First-principles data

* ordered PbS0.5Se0.5 [R-3m], ε_biax = -0.75% in the (0001) plane: PBE energy difference ΔE with respect to the unstrained lattice 0.791 meV/atom, half-trace of the in-plane stress tensor (compression negative) -0.570 GPa